EAM (force field) predicts that Ta3Ni (space group Pm-3n) (remark: without LO-TO splitting) has a top optical phonon of 242 cm⁻¹.

r²SCAN+D4 gives C4H12Si (space group Pnma) (at 4 GPa) a hole mass (harmonic mean over directions) of 1.457 m_e.

GGA-PBEsol predicts that Rh10TiGe5 (space group Pm) has a volume of 14 Å³ per atom.

MACE-MPA-0 (machine-learned potential) predicts that CoPt3Ni2Si3 (space group Imm2) (remark: without LO-TO splitting) has a top optical phonon of 397 cm⁻¹.

r²SCAN+rVV10 predicts that In2Sn2O5 (space group P-3m1) (on the lattice of In2Zn2O5) has a density of states within about 0.2 eV of the Fermi level of 0.079 states/eV per atom.

SevenNet-0 (machine-learned potential) predicts that TiZn7 (space group Fm-3m) has a shear modulus (Hill average) of 11.44 GPa, a Young's modulus (Hill average) of 32.81 GPa, an elastic constant C11 of 99.34 GPa, an elastic constant C12 of 75.78 GPa, an elastic constant C13 of 74.73 GPa and an elastic constant C33 of 100.5 GPa.

PET-OMat-S (machine-learned potential) gives Pt5Ni4Au (space group P4/mmm) a volume of 14 Å³ per atom.

r²SCAN predicts that ScV2 (space group P6/mmm) (+1% biaxial strain in the (0001) plane) has a density of states within about 0.2 eV of the Fermi level of 0.804 states/eV per atom, a mean Fermi velocity of 3.217 10⁵ m/s, an energy relative to the unstrained cell of 2.590 meV/atom and a mean in-plane stress, positive in tension of 2.481 GPa.